DFT results

1. CdPb2SeTe2(100) surface (C2/m), 13.0 Å film: r²SCAN electron affinity (EA) 3.66 eV
2. AlN (Fm-3m), Pd_Al defect, 1 in 27: HSE (remark: doubtful: it includes the strain energy of another functional's geometry) energy of substitution 6.63 eV
3. AgCuAl2Se4 (I-42m), (100) surface, 8.4 Å film: r²SCAN theoretical smallest direct gap 0.999 eV
4. ZnCdGe2As4 (I-4): r²SCAN Voigt–Reuss–Hill shear modulus 37.13 GPa, VRH Young's modulus 93.88 GPa, C11 101.1 GPa, C12 48.39 GPa, C13 50.33 GPa, C33 96.84 GPa
5. Cu4GdYb (I-4m2): GGA-PBEsol atomic volume 16.0 Å^3/atom
6. Ba2IrO4 (I4/mmm), Sc substituting for Ir, 1 in 5: r²SCAN electronic density of states near the Fermi level (within about 0.4 eV) 0.400 states/eV per atom
7. VTiO4 (Pmma): r²SCAN spin polarisation of the electronic states near the Fermi level 99.55 %, largest on-site spin moment 0.913 μB
8. Ti6C3O2(110) surface (C2/m), 8.7 Å film: GGA-PBEsol surface energy σ 2.93 J/m2
9. SrPt2As2 (P21/c), (010) surface, 4.5 Å film: HSE (remark: doubtful: it includes the strain energy of another functional's geometry) surface energy σ 0.59 J/m2
10. SnPb6S7 (R-3), As_S defect (next to 6 Pb), 1 in 28: r²SCAN theoretical max. energy gap near E_F 0.405 eV, theoretical energy gap between occupied and unoccupied states 0.000 eV
11. GaZnScCa(110) surface (F-43m), 9.7 Å film: DFT-LDA work function 2.64 eV
12. In2PSb(100) surface (C2), 17.5 Å film: vdW-DF3-opt2 ionization potential (IP) 4.88 eV